Computed values

Ni2Mn3O8 (space group R-3m)
functional: r2SCAN+U
maximum on-site magnetic moment: 2.69 μB
μ_0M: 0.75 T
energy change from FM to the most stable non-FM ordering: -48 meV per magnetic atom

ZnIn2PbP4 (space group I-42m)
functional: DFT (r2SCAN)
magnetic moment: 0.00 Bohr magnetons per atom

AgAuTe (space group C2/m), (2 0 -1) surface plane
functional: DFT (r2SCAN)
specific surface energy: 0.33 J m-2

chalcopyrite P2SnZn, face: (0 0 1)
functional: r2SCAN+rVV10
(001) surface energy (lowest-energy termination): 0.89 J m-2

Ca6MoO8 (space group Fm-3m), (1 1 1) surface plane
functional: DFT (r2SCAN)
specific surface energy: 1.28 J m-2

Cd2Sn2AsP3 (space group C2), neutral Cd vacancy
functional: r2SCAN+rVV10 with the RPA's correction
RPA-corrected cadmium vacancy formation energy: 2.77 eV

N3Sc2Ti (space group I4/mmm), (0 0 1) surface plane
functional: DFT (r2SCAN)
remark: on (001), next to N and Sc
H2 dissociation barrier relative to the adsorbed molecule at the r2SCAN level: 0.71 eV
dissociative adsorption barrier of gas-phase H2 (r2SCAN): 0.634 eV
r²SCAN co-adsorption energy of adjacent H2 fragments: 0.59 eV
energy of the H2 dissociation transition state with the r2SCAN functional: 0.63 eV

RbLa2CuW4O16 (space group P1)
functional: hybrid DFT (HSE06)
magnetic moment: 0.00 Bohr magnetons per atom

TcFe3Al2 (space group Cmmm)
functional: DFT (r2SCAN)
modulus of rigidity (G): 72 GPa
Young modulus: 187 GPa

Sc5Te3 (space group P63/mcm), (10-11) surface plane
functional: DFT (r2SCAN)
vacuum work function: 3.08 eV

Bi3InO6 (space group R-3), Li at an interstitial site (Li_i)
functional: r2SCAN, against HSE06's band edges
position of the defect's donor level below E_CBM: 0.52 eV
defect acceptor level above the valence band edge: 2.91 eV
depth of the defect's deepest level from the nearer band edge: 0.52 eV

ScAsTe (space group Pnma), (101) surface
functional: r2SCAN+rVV10
VBM depth below vacuum: 4.44 eV

orthorhombic O3RuSr, (2 1 0) surface plane
functional: DFT (r2SCAN)
vacuum work function: 4.21 eV
experimental value: O3RuSr (Pnma): work function 5.3 eV (approximate value)

LiPd2Ag3 (space group Cmmm)
functional: DFT (r2SCAN)
atomic volume: 15.8 Å3/atom

Li2LaGe2 (space group I4/mmm)
functional: DFT (r2SCAN)
bulk modulus B_0: 50 GPa

CCl2F2 (space group Fdd2)
functional: r2SCAN+rVV10
theoretical density: 2.14 g/cm^3
E_hull (compound itself excluded from the hull): 29 meV/atom
cohesive energy (E_coh): 3.57 eV per atom

CuGeLi2 (space group F-43m), (1 1 1) surface plane
functional: r2SCAN+rVV10
specific surface energy: 0.83 J m-2

SrPd2Ga2 (space group P4/nmm), (101) surface
functional: DFT (r2SCAN)
vacuum work function: 2.87 eV

LiCrMo2O8 (space group P-1), (01-1) surface
functional: r2SCAN+U
specific surface energy: 0.48 J m-2

N3NdTh2 (space group Fddd), (1 0 3) surface plane
functional: DFT (r2SCAN)
specific surface energy: 1.07 J m-2

In3GaO6 (space group Ia-3)
functional: evGW0 from r2SCAN
minimum direct band gap (evGW0): 3.37 eV

Au5NbPd6 (space group Cmmm), (0 2 1) surface plane
functional: RPBE
specific surface energy: 1.06 J m-2

Rh5Ru4 (space group I4/mmm)
functional: DFT (r2SCAN)
bulk modulus B_0: 303 GPa

CKO3Tl (space group C2/c), (1 0 2) surface plane
functional: r2SCAN+rVV10
semi-local DFT electron affinity (EA): 1.18 eV
semilocal ionization energy: 4.83 eV

CuAl8 (space group I4/mmm), (411) surface
functional: DFT (r2SCAN)
specific surface energy: 1.03 J m-2

K2Mg3P4Si (space group C222)
functional: r2SCAN+rVV10
magnetic moment: 0.00 Bohr magnetons per atom

AsCuIn2Te2 (space group I-4m2)
functional: derived from HSE06, and from the study of doping limits (r2SCAN, against HSE06's band edges)
energy span from the hole-doping limit to the electron-doping limit: 0.87 eV

HfInRh2 (space group I4/mmm), (1 1 2) surface plane
functional: DFT (r2SCAN)
specific surface energy: 1.60 J m-2

zircon-type O4PSc, O monovacancy (VO)
functional: the study of a defect (r2SCAN, against HSE06's band edges)
energy to form one oxygen vacancy in the most reducing (O-poor) limit, with the Fermi level at the centre of the band gap: 1.31 eV

Hf3MnFe8 (space group P3m1), (10-13) surface
functional: DFT (r2SCAN)
specific surface energy: 2.41 J m-2

CdTe3Zn2 (space group Cc)
functional: DFT (r2SCAN)
lowest energy change on exchanging the positions of two dissimilar atoms: 0.03 eV

Al4FeMn (space group Cmmm)
functional: DFT (r2SCAN)
theoretical density: 4.42 g/cm^3
cohesive energy (E_coh): 3.91 eV per atom
DOS at E_F: 0.293 per eV per atom